Computed values

We ran r2SCAN on r2SCAN+rVV10 geometries on a surface Mo atom (bonded to 10 Mo, and to O of the adsorbate; 0.1 Å above the adsorbate-free surface's top heavy atom; one of 2 alike) beside reacted MoOCl4 (split into ClMoO (on Mo) and 3 × Cl (on Mo)) on clean Mo(110) (adsorbate coverage of 0.89 per nm²) (remark: other products may be lower) and found that its ground-state QTAIM charge of Mo is 0.30 e, its Q_Bader of Mo (final state, incl. core-hole charge) is -0.15 e and its range (max − min) of Mo 3d5/2 shifts over like atoms in the initial-state approximation is 0.09 eV.